Computed values

When a 2D slab of PbZnSeTe is calculated with r2SCAN+D3(BJ) (remark: doubtful), the ionization potential is 5.8 eV.